Simulation summary

AuCuIn2Te4 (gold copper indium telluride) [I-4, no. 82] by HSE06 → formation energy -0.38 eV/atom
Mg2AsI [R3m, no. 160] by PBEsol → formation energy -0.74 eV/atom
Ni5As [Cmmm] by PBEsol → formation energy -0.13 eV/atom
CoNi3 [R-3m] by PBEsol → formation energy 0.00 eV/atom
Ti4Te3Se [C2, no. 5] by r2SCAN → formation energy -0.82 eV/atom
intermetallic HfZr3Au8 [Immm, no. 71] by PBEsol → formation energy -0.63 eV/atom
LaMoN2 [P4/mmm] by r2SCAN → formation energy -1.17 eV/atom
Zr2SSe2Te [Pm] by HSE06+D3(BJ) → formation energy -1.48 eV/atom
Cs2SeF4Cl2 [I4/m] by TPSS (remark: doubtful: it includes the strain energy of another functional's geometry) → formation energy -1.91 eV/atom
Cu2SnO3 (copper tin oxide) [Imm2, no. 44] by HSE06 (remark: doubtful: it includes the strain energy of another functional's geometry) → formation energy -0.76 eV/atom
intermetallic CaLaZnCu [P3m1, no. 156] by HSE06 → formation energy -0.11 eV/atom
intermetallic RuTiAl [I4mm, no. 107] by SevenNet-l3i5 (machine-learned potential) → formation energy -0.66 eV/atom
CaPbF6 (calcium lead fluoride) [R-3, no. 148] by SevenNet-l3i5 (machine-learned potential) → formation energy -2.61 eV/atom
intermetallic ZrTi3Au4 [P4mm, no. 99] by HSE06 (remark: doubtful: it includes the strain energy of another functional's geometry) → formation energy -0.45 eV/atom
intermetallic Co2NiAl3 [P4/mmm, no. 123] by MACE-MPA-0 (machine-learned potential) → formation energy -0.62 eV/atom
intermetallic SrAlAgSn2 [I-4m2, no. 119] by r2SCAN → formation energy -0.31 eV/atom